When an F atom (bonded to S; one of 5 alike) of intact adsorbed SF6 on hydroxylated monoclinic HfO2(-111) surface (2.3 terminal OH/nm², 2.3 bridging OH/nm²) (at a coverage of 0.76/nm²) is calculated with r²SCAN on r²SCAN+rVV10 geometries (remark: less sure, as electrons probably drifted into a level that the hole pulls down), the Bader charge of F with the core hole (hole charge included) is 0.05 e and the number of electrons gained by the adsorbate on core-hole formation from Bader analysis, which overestimates the charge transfer is 0.24. When a N_O center in bixbyite In2O3 (Q = +3 e, N_unpaired = 2, off-site relaxation of N, free-carrier scattering omitted, N_defect = 1 x 10^20 cm^-3, at 300 K within the RTA) is calculated with HSE06 (partly with r²SCAN force constants) + T-matrix and Boltzmann transport (remark: the same calculation in r2SCAN missed its lab check on dopants that give free carriers; the defect's scattering is probably a little low; leaves out scattering by the defect's spin or reorientation; rough, as an atom is too loosely held to be harmonic), the frequency below which phonons contribute 50% of κ_L is 1.2 THz and the phonon mean free path Λ corresponding to a normalized cumulative thermal conductivity of 50% is 100 nm. When a substrate-free layer, 0.66 nm thick, parallel to the (112) plane of Nb1 P1 [#109] (6 atomic layers thick, inequivalent surfaces, Nb termination on top, current in the [11-1] direction at 300 K) is calculated with PBEsol + non-self-consistent spin-orbit coupling on rescaled r²SCAN geometries (remark: not checked against measurements; functionals differ widely on its moments), the ballistic conductance divided by width (G_b/W) is 3.13 G₀/nm, the specific ballistic conductance G_b/A is 0.372 ×10¹⁵ S/m², the (G_bal/A)/(G_bal/A)_bulk is 10.6 and the conductivity normalised by its bulk value at the same constant τ is 5.58. We ran transition-state theory on ωB97M-V//PBE0-D3(BJ) on the gas-phase reaction Co(MeCp)(chd) + H2 → CoH(chd) + MeCpH (chd: 1,3-cyclohexadiene) (remark: not checked against measurements; the products need a change of spin; oxidative addition wasn't searched) and found that its log10 of the rate per molecule in s⁻¹ at a co-reactant partial pressure of 100 Pa and 200 °C is -19.2, its log10 of the rate per molecule in s⁻¹ at a co-reactant partial pressure of 100 Pa and 300 °C is -15.2 and its log10 of the rate per molecule in s⁻¹ at a co-reactant partial pressure of 100 Pa and 400 °C is -12.4.